## homogeneous gas reaction in which WBr₅ and GeH₄ swap ligands to yield WHBr₄ and GeH₃Br
transition-state theory with Eckart tunneling on r2SCAN-D4//ωB97X-D3(BJ) results
remark: not checked against measurements; strong spin-orbit coupling is left out
log10 of the bimolecular rate constant in cm³/(molecule·s) at 100 °C (high-pressure limit): -24.0
log10 of the bimolecular rate constant in cm³/(molecule·s) at 200 °C (high-pressure limit): -21.9
log10 of the bimolecular rate constant in cm³/(molecule·s) at 300 °C (high-pressure limit): -20.5
log10 of the bimolecular rate constant in cm³/(molecule·s) at 400 °C (high-pressure limit): -19.5

## amorphous mixed oxide of indium, gallium and zinc in the atomic proportions 1:2:1, In atom (bonded to 5 O and 1 H; to 5 O without the defect; 2.07 Å from the defect) at interstitial H (charge -1; as H on metal; nearest metals Ga at 1.7 Å, In at 2.1 Å, Zn at 3.5 Å, Ga at 3.6 Å and Ga at 3.8 Å)
LAK on r2SCAN geometries results
remark: such values missed their lab check, which had only other elements; a learned potential made the glass; usually not the lowest form at this charge; includes a lasting rearrangement of the glass
C_Q(¹¹⁵In): 392 MHz

## amorphous mixed oxide of indium, gallium and zinc in the atomic proportions 3:1:2, O atom (bonded to 4 In; 2.70 Å from the defect) at interstitial H (charge +1; as a hydroxyl; nearest metals Ga at 2.3 Å, In at 2.7 Å, In at 2.7 Å, In at 2.9 Å and In at 2.9 Å)
HSE06 on r2SCAN geometries results
remark: such values missed their lab check; a learned potential made the glass; includes a lasting rearrangement of the glass
¹⁷O quadrupole coupling constant (C_Q): 4.68 MHz

## reaction Co(iPr-amd)2* → Co(iPr-amd)* + iPr-amd* on Si-terminated CoSi2(111) precovered with 6.1 H per nm², 1.49 nm² cell, iPr-amd: N,N'-diisopropylacetamidinate
harmonic transition-state theory on optB88-vdW//rev-vdW-DF2 results
remark: the same calculation in rev-vdW-DF2 missed its lab check on clean surfaces' barriers; the barrier may be far too high, as the path may not begin at the reactant's lowest pose; a lower path may have been missed; may be too fast, as any rise to the separated fragments isn't counted
log10 of the rate constant of the forward reaction in s⁻¹ at 200 °C: 4.1
log10 of the rate constant of the forward reaction in s⁻¹ at 300 °C: 5.5
log10 of the rate constant of the forward reaction in s⁻¹ at 400 °C: 6.4

## HfZrO4 (space group Pc), La on Zr's site next to Sc on Hf's site, polar orthorhombic phase, Hf and Zr in alternate (001) planes, charge -1, spin 1/2, about C1 symmetry, nucleus: La with 8 O at 2.30 to 2.93 Å, part of the defect, 2.31 Å from the atom with the most spin
HSE06 results
remark: this charge is never the stable one; the isotropic part lacks core polarization
A_iso(¹³⁹La): 137 MHz
anisotropic ¹³⁹La hyperfine coupling constant b (A∥ = a + 2b): 48.4 MHz

## reaction Ni(iPr-amd)2* → Ni(iPr-amd)* + iPr-amd* on Ni/Si-terminated NiSi(010) (axes b < a < c), iPr-amd: N,N'-diisopropylacetamidinate
harmonic transition-state theory on RPBE//rev-vdW-DF2 results
remark: may include a sideways shift of the top layer, which this method favours
log10(k_rev/s⁻¹) at 300 °C, per site at unit coverages: -21.3
log10 of the probability of reaction per surface impingement from the gas at 300 °C: -11.3

## the gas-phase silylation Ni(CH2CHCH2)Cp + SiHCl3 → Ni(SiCl3)Cp + CH3CHCH2
transition-state theory with Eckart tunneling on ωB97M-V//ωB97X-D3(BJ) results
remark: not checked against measurements; part of the path wasn't followed, so the barrier may be higher; needs a change of spin, so may be far slower
log10 k_HPL (singlet pathway, T = 100 °C, k in cm³/molecule/s): -22.5
log10 k_HPL (singlet pathway, T = 200 °C, k in cm³/molecule/s): -20.9
log10 k_HPL (singlet pathway, T = 300 °C, k in cm³/molecule/s): -19.8
log10 k_HPL (singlet pathway, T = 400 °C, k in cm³/molecule/s): -19.1

## decomposition of the HF adsorbate to F and H adatoms on platinum (111)
harmonic transition-state theory on rev-vdW-DF2 results
remark: this method missed its lab check on barriers
log10 of the rate constant of the forward reaction in s⁻¹ at 200 °C: 3.5
log10 of the rate constant of the forward reaction in s⁻¹ at 300 °C: 4.7
log10 of the rate constant of the forward reaction in s⁻¹ at 400 °C: 5.6
log10(k_rev/s⁻¹) at 300 °C, per site at unit coverages: 10.3
log10 of the probability of reaction per surface impingement from the gas at 300 °C: -6.8